Calculated properties

HSE06+D3 run on InSbSe [Pm], isolated sheet, N = 4 layers finished: theoretical direct gap Eg,dir = 0.845 eV
DFT-r2SCAN run on ordered LaGa0.8Al0.2 [P4/mmm], (1 0 1) slab, 7.3 Å thick film finished: electronic density of states near the Fermi level (within about 0.2 eV) = 0.778 states/eV per atom
DFT-r2SCAN run on NaMg2AlSe2S2 [Fmm2] finished: mean atomic volume = 24.4 Å³/atom
DFT-HSE06 run on CuCrGeS4 [C2/m] finished: theoretical maximum gap around the Fermi energy = 0.753 eV, theoretical energy gap between occupied and unoccupied states = 0.753 eV, highest spin moment of any atom = 2.873 Bohr magnetons
DFT-HSE06 run on PtPd9Zn2 [P4/mmm], neutral palladium vacancy (site 3 of 4), supercell size: 48 atoms finished: electronic density of states near the Fermi level (within about 0.4 eV) = 0.751 states/eV per atom
MACE-MPA-0 (machine-learned potential) run on MgCd6Te7 [Cm], Zn substituting for Cd (site 3 of 3), 1 in 12 finished: substitutional energy = 0.06 eV
DFT-PBEsol run on K2NaBi [P6_3/mmc], neutral sodium vacancy, supercell size: 32 atoms (remark: doubtful: the moment doesn't fit the electron count, so bands are partly filled on this k-mesh) finished: net magnetic moment of the simulation cell (spin only) = 0.876 Bohr magnetons, highest spin moment of any atom = 0.166 Bohr magnetons
N12-SX run on InGa2Al3P6 [C2], (100) surface, 17.6 Å film (remark: doubtful: it includes the strain energy of another functional's geometry) finished: surface energy per unit area = 0.91 J/m^2
DFT-PBEsol run on EuAgCuGe2 [F222] finished: lattice parameter a = 5.936 Å, b-axis lattice constant = 5.956 Å, cell parameter along the c axis = 10.51 Å, crystal density = 8.380 g/cm3, ⟨dNN⟩ = 2.632 Å, average distance from Eu to its 16 nearest neighbors = 3.290 Å
DFT-PBEsol run on Ta8Pt [I4/mmm], neutral tantalum vacancy (14-fold site), 27-atom cell, Ta-rich growth conditions finished: defect formation energy = 3.25 eV
DFT-HSE06 run on Sc6As2S [C2/m] finished: theoretical energy band gap = 0.00 eV
DFT-HSE06 run on Sc2Zn [I4/mmm], (1 0 0) slab, 4.9 Å thick film finished: electronic density of states near the Fermi level (within about 0.2 eV) = 0.738 states/eV per atom